Calculated properties

We ran HSE06 on tetragonal SnGeSi4 in I-4m2 ((001)-plane biaxial strain: -0.75%) and found that its calculated smallest direct gap is 0.887 eV. When tetragonal HgZnSe2 in P-4m2 (at p = 3 GPa) is calculated with N12-SX, the calculated smallest direct gap is 0.988 eV. We ran evGW@r²SCAN on rhombohedral Cs2FBr in R-3m and found that its calculated smallest direct gap is 7.905 eV. When tetragonal BaAcGaO4 in I4mm is calculated with AM05, the calculated smallest direct gap is 3.200 eV. When Li2CuAsS4 in I-42m is calculated with HSE06, the calculated smallest direct gap is 2.397 eV. We ran HSE06 on orthorhombic In2Al3As3Bi2 in Imm2 and found that its calculated smallest direct gap is 0.225 eV. We ran HSE06 on tetragonal SnGe6Si in I-4 ((001)-plane biaxial strain: +2%) and found that its calculated smallest direct gap is 0.414 eV, its energy relative to the unstrained structure is 7.620 meV per atom and its avg. in-plane stress (+ = tension) is 2.485 GPa. When monoclinic BaSr5SSe3Te2 in Cm is calculated with GAM, the calculated smallest direct gap is 2.091 eV.